Formula  Space group  Method  Fermi-level density of states [per eV per atom]
Ti3IrPtIn3  P-6  r2SCAN  0.49
Pt5As  C2/m  r2SCAN  0.66
Ba2La4Sb3N2  I4/mmm  r²SCAN+rVV10  0.28
UPd2Si2  I4/mmm  r2SCAN  0.66
La2Ni6Al  P-3m1  r2SCAN  0.33
BaFe2C2  I4/mmm  r2SCAN  0.44
Sr2Ru2Ge2N  C2/m  r2SCAN  0.40
CsAlSi  P4/nmm  r²SCAN+rVV10  0.17
SrIr2Zn5  Immm  r2SCAN  0.35
Nb3Al2C  P4132  r2SCAN  0.29
YSc2Ni  Immm  r2SCAN  1.12
YZrRhCu  F-43m  r2SCAN  0.73
Ca2Au4ZnGa3  P-4m2  r2SCAN  0.44
Ra5GeBr5  C2/m  r²SCAN+rVV10  0.35
BaFe4As12  Im-3  r2SCAN  0.042
InSbSe4  P2/m  r²SCAN+rVV10  0.10